DFT results

an extra O atom in amorphous W39Si23N38, in one cell, at the highest saddle of the easiest endless path, with nearby atoms Si 1.70, Si 1.76, Si 1.83, W 2.42 Å away / r²SCAN (remark: a learned potential made the glass) / imaginary local-mode frequency of O with the host fixed, lowest of three 61 cm^-1 / second-highest of the three vibrational frequencies of O in the frozen host 456 cm^-1 / O vibrational frequency (frozen host, highest of three modes) 716 cm^-1